According to r²SCAN ΔSCF on r²SCAN+rVV10 geometries, a surface Hf atom (bonded to 6 O, and to O of the adsorbate; 1.6 Å below the adsorbate-free surface's top heavy atom) beside the adsorbed product of the step (O)2HfCl2* + H2O → (O)2HfCl(OH)* + HCl (earlier: HfCl4 binds at O-H and loses Cl as HCl, then the grafted group loses Cl as HCl to another O-H) on monoclinic HfO2(-111) hydroxylated to 2.3 bridged and 2.3 terminal OH groups/nm² (coverage 0.76 per nm²) (remark: its lab check passed, but had no case like this; its calibration, in a metal, may not carry over; the product may have lower forms; less sure for a transition metal in a compound) has a Hf 4f7/2 BE (vs. E_vac of the adsorbate-free surface, one-point calibration to experiment) of 21.64 eV.